Computed values

L12 PtAu3 [Pm-3m] (+0.5% uniaxial strain along [111]) was studied in DFT-PBEsol, where its average volume per atom equals 16.7 Å³ per atom.

Within DFT-r2SCAN, C1 N2 Ti3 [#71] (+2.4% (010) biaxial strain) is found to have an average volume per atom of 10.1 Å³ per atom.

Co2 Fe2 Ni3 Pt1 [#99] was studied in MACE-MPA-0 (machine-learned potential) (remark: without LO-TO splitting), where its ω_max(Γ) equals 234 cm^-1.

A nanosheet of ordered GaTe0.5Se0.5 (in-plane uniaxial ε = +2%, ⊥ shortest lattice translation, other dimensions kept constant) was studied in SevenNet-l3i5+D3(BJ) (machine-learned potential), where its lowest ω_opt(Γ) (< 0 if imaginary) equals 35.28 cm^-1.

Al1 La2 O6 Sc1 [#148] was studied in MACE-MPA-0 (machine-learned potential) (remark: without LO-TO splitting), where its ω_max(Γ) equals 678 cm^-1.

In3 S1 Te2 [#139] (under 1.5 GPa pressure) was studied in DFT (LDA), where its mean density of states in a window of roughly ±0.2 eV centred on E_F equals 0.432 states/eV per atom.

Pt1 Te4 V1 [#10] (+1.5% uniaxial strain parallel to [001]) was studied in DFT-PBEsol, where its magnetization M equals 0.27 Bohr magnetons per atom.

Al1 N1 O4 [#154] was studied in DFT-PBE, where its average electron effective mass equals 0.58 m0.

Within DFT-PBE, Co1 Ru3 Si4 [#6] (+1.5% uniaxial strain parallel to [100]) is found to have a magnetization M of 0.06 Bohr magnetons per atom.

Ba2 O6 Sn1 Ti1 [#123] (-1.5% (001) biaxial strain) was studied in DFT-HSE06, where its computed electronic band gap equals 3.74 eV.

Sn3SiC4 [P-43m] (+1.5% biaxial strain in the (001) plane, other dimensions held) was studied in DFT-PBEsol, where its strain-induced change in total energy equals 6.674 meV per atom and its direction-averaged in-plane stress σ_ip (positive for tension) equals 4.951 GPa.

Within PBE0@PBE, a nanosheet of ordered ZrS0.5Se1.5 is found to have a computed electronic band gap of 2.12 eV.

germanium-III was studied in PET-MAD-S 1.6 (machine-learned potential), where its C44 equals 43.84 GPa, its Voigt-Reuss-Hill Poisson ratio ν_VRH equals 0.200, its estimated Vickers hardness (empirical correlation) equals 6.372 GPa, its longitudinal wave velocity of the polycrystalline aggregate equals 4.412 km s⁻¹, its transverse wave speed c_T in a polycrystalline solid equals 2.701 km s⁻¹ and its elastic Debye temperature θ_D equals 322.6 K. Experimentally, Ge (Fd-3m) has a Poisson's ratio of 0.28 and a microindentation hardness of 800 kgf/mm² (single crystal). Experimentally, Ge (cubic, Fd-3m) has a longitudinal speed of sound of 5.295 km/s (0 K) and a transverse speed of sound of 3.207 km/s (0 K). Experimentally, Ge (diamond structure, Fd-3m) has a Debye temperature of 370 K (approximate value).

Within DFT-PBE, Y3Ni6Si2 [Im-3m] (+2.4% uniaxial strain along [111], other dimensions held) is found to have a strain-induced change in total energy of 5.442 meV per atom.

Within PET-OMat-S (machine-learned potential), Pd1 Si4 Ti2 Zr1 [#47] is found to have an average volume per atom of 15.5 Å³ per atom.

Within PET-MAD-S 1.6 (machine-learned potential), ordered Hf0.5Zr0.25Ti0.25O2 [#6] (+1.6% uniaxial strain parallel to [010]) is found to have a strain-induced change in total energy of 1.780 meV per atom and a uniaxial normal stress (compression negative) of 3.165 GPa.

Within DFT-PBE, As2 Ca1 V2 [#164] (+0.75% (0001) biaxial strain) is found to have a mean density of states in a window of roughly ±0.2 eV centred on E_F of 0.492 states/eV per atom, a strain-induced change in total energy of 1.216 meV per atom and a direction-averaged in-plane stress σ_ip (positive for tension) of 1.357 GPa.

Within PET-OMat-S (machine-learned potential), Cu4 Mg1 S4 Se1 [#160] is found to have a lowest ω_opt(Γ) (< 0 if imaginary) of 28.15 cm^-1.

Within WC, cubic calcium titanate is found to have an average electron effective mass of 0.53 m0.

Within MS2, sphalerite-type cadmium telluride (shear strain of +1.5% between the [110] and [001] directions) is found to have a computed lowest direct band-gap energy E_dir of 0.981 eV. In experiments on unstrained CdTe (F-43m), the band gap is 1.44 eV (298 K).

InGaAl2O6 [Cm] (-3% biaxial strain in the (010) plane, other dimensions held) was studied in DFT-PBEsol, where its lowest ω_opt(Γ) (< 0 if imaginary) equals 95.09 cm^-1.

Within PBE+D3(BJ), TaNb3S8 [R3m] is found to have a formation energy from the elements of -1.19 eV/atom.

Ru1 Si2 [#225] was studied in DFT-r2SCAN (remark: without LO-TO splitting), where its ω_max(Γ) equals 266 cm^-1.

Mg1 S1 Se2 Zn2 [#156] (same cell size and shape as CdZn2SSe2) was studied in DFT-r2SCAN (remark: without LO-TO splitting), where its ω_max(Γ) equals 325 cm^-1.